{"formula": "(11-20) Si₃C surface", "sg": "P3m1, trigonal", "case": "6.8 Å film", "xc": "DFT (PBEsol)", "remark": "doubtful: it includes the strain energy of another functional's geometry", "γ_surf [J/m2]": 0.80}
{"formula": "(0001) CdIn₃ surface", "sg": "P6₃/mmc, hexagonal", "case": "13.5 Å film", "xc": "DFT (PBE)", "γ_surf [J/m2]": 0.32}
{"formula": "(001) rutile-type molybdenum dioxide surface", "case": "5.4 Å film", "xc": "PET-OMAD-S (machine-learned potential)", "γ_surf [J/m2]": 1.38}
{"formula": "(11-20) GeSiCSn surface", "sg": "P3m1, trigonal", "case": "7.4 Å film", "xc": "AM05", "remark": "doubtful: it includes the strain energy of another functional's geometry", "γ_surf [J/m2]": 0.89}
{"formula": "(11-20) Zr₂CN surface", "sg": "R-3m, rhombohedral", "case": "4.9 Å film", "xc": "PET-OMAD-S (machine-learned potential)", "γ_surf [J/m2]": 3.35}
{"formula": "(100) ordered Al₀.₄Ga₀.₆P surface", "sg": "I-4m2, tetragonal", "case": "7.8 Å film", "xc": "DFT (PBEsol)", "remark": "doubtful: it includes the strain energy of another functional's geometry", "γ_surf [J/m2]": 0.91}
{"formula": "(101) cadmium indium selenide surface", "sg": "I-42m, tetragonal", "case": "5.3 Å film", "xc": "PET-MAD-S 1.6 (machine-learned potential)", "γ_surf [J/m2]": 0.47}
{"formula": "(001) arsenopyrite-type cobalt diantimonide surface", "case": "8.8 Å film", "xc": "PET-OMat-S (machine-learned potential)", "γ_surf [J/m2]": 0.73}
{"formula": "(001) MnAu₂ surface", "sg": "I4/mmm, tetragonal", "case": "17.4 Å film", "xc": "DFT (PBE)", "remark": "doubtful: it includes the strain energy of another functional's geometry", "γ_surf [J/m2]": 1.20}
{"formula": "(11-20) ordered LiTa₀.₅Nb₀.₅O₃ surface", "sg": "R-3, rhombohedral", "case": "10.3 Å film", "xc": "AM05", "remark": "doubtful: it includes the strain energy of another functional's geometry", "γ_surf [J/m2]": 1.06}
{"formula": "CoCu3", "sg": "Fm-3m", "case": "(110) surface, 8.1 Å film", "xc": "DFT (PBE)", "γ_surf [J/m2]": 1.48}
{"formula": "(110) MnCoPd₂ surface", "sg": "Pmmm, orthorhombic", "case": "4.4 Å film", "xc": "DFT (PBE)", "γ_surf [J/m2]": 1.46}
{"formula": "HfTi3N4", "sg": "C2/m", "case": "(010) surface, 7.7 Å film", "xc": "PW91", "remark": "doubtful: it includes the strain energy of another functional's geometry", "γ_surf [J/m2]": 2.71}
{"formula": "(100) In₂AlSb₂As surface", "sg": "Imm2, orthorhombic", "case": "4.4 Å film", "xc": "DFT (PBE)", "remark": "doubtful: it includes the strain energy of another functional's geometry", "γ_surf [J/m2]": 0.33}
{"formula": "tetrataenite (FeNi)", "case": "(110) surface plane, 7.0 Å film", "xc": "DFT (PBEsol)", "γ_surf [J/m2]": 2.78}
{"formula": "(0001) ε-iron surface", "case": "5.8 Å film", "xc": "EAM (force field)", "γ_surf [J/m2]": 2.27, "experiment": "Fe (phase not stated): mean surface energy = 2.1 J/m² (generally measured just below melting point)"}
{"formula": "(0001) MoSn₂ surface", "sg": "P6₂22, hexagonal", "case": "4.9 Å film", "xc": "DFT (PBEsol)", "γ_surf [J/m2]": 1.30}
{"formula": "(010) ordered In₀.₆Al₀.₄P₀.₄As₀.₆ surface", "sg": "Cm, monoclinic", "case": "8.3 Å film", "xc": "r2SCAN meta-GGA", "γ_surf [J/m2]": 0.72}
{"formula": "(001) β-cobalt surface", "case": "12.2 Å film", "xc": "MACE-MPA-0 (machine-learned potential)", "γ_surf [J/m2]": 2.61, "experiment": "Co (Fm-3m): mean surface energy = 1.95 J/m² (solid at melting point)"}
{"formula": "Al3Ni2", "sg": "R-3m", "case": "(0001) surface, 9.9 Å film", "xc": "DFT (PBE)", "remark": "doubtful: it includes the strain energy of another functional's geometry", "γ_surf [J/m2]": 1.02}
{"formula": "(110) Hf₂ReZn surface", "sg": "Fm-3m, cubic", "case": "4.6 Å film", "xc": "PET-OMAD-S (machine-learned potential)", "γ_surf [J/m2]": 1.88}
{"formula": "(100) LiAg₃ surface", "sg": "I4/mmm, tetragonal", "case": "4.0 Å film", "xc": "WC", "remark": "doubtful: it includes the strain energy of another functional's geometry", "γ_surf [J/m2]": 0.99}
{"formula": "TaWO4", "sg": "Cmmm", "case": "(010) surface, 14.2 Å film", "xc": "DFT (PBE)", "γ_surf [J/m2]": 1.20}
{"formula": "TaNbN", "sg": "P3m1", "case": "(11-20) surface, 6.2 Å film", "xc": "r²SCAN+SOC", "remark": "doubtful: it includes the strain energy of another functional's geometry", "γ_surf [J/m2]": 2.82}
{"formula": "(11-20) CaCuAlSb₂ surface", "sg": "P3m1, trigonal", "case": "6.6 Å film", "xc": "DFT (PBEsol)", "γ_surf [J/m2]": 0.57}
{"formula": "(111) diruthenium phosphide surface", "sg": "Fm-3m, cubic", "case": "12.7 Å film", "xc": "MACE-MPA-0 (machine-learned potential)", "γ_surf [J/m2]": 1.66}
{"formula": "(11-20) GaAl₂P₃ surface", "sg": "P3m1, trigonal", "case": "3.9 Å film", "xc": "DFT (PBEsol)", "γ_surf [J/m2]": 0.77}
{"formula": "(11-20) RuIr surface", "sg": "P-6m2, hexagonal", "case": "5.4 Å film", "xc": "DFT (PBEsol)", "γ_surf [J/m2]": 3.71}
{"formula": "(010) BiSb₃SeTe₅ surface", "sg": "Cm, monoclinic", "case": "4.3 Å film", "xc": "PBE+D4", "remark": "doubtful: it includes the strain energy of another functional's geometry", "γ_surf [J/m2]": 0.41}
{"formula": "(100) Hf₄N₃ surface", "sg": "I4/mmm, tetragonal", "case": "6.7 Å film", "xc": "DFT (PBEsol)", "γ_surf [J/m2]": 1.78}
{"formula": "(11-20) In₃P₂Sb surface", "sg": "P3m1, trigonal", "case": "4.3 Å film", "xc": "PET-MAD-S 1.6 (machine-learned potential)", "γ_surf [J/m2]": 0.47}
{"formula": "(110) lithium gallate surface", "sg": "P4/mmm, tetragonal", "case": "4.2 Å film", "xc": "RPBE+D3", "remark": "doubtful: it includes the strain energy of another functional's geometry", "γ_surf [J/m2]": 0.51}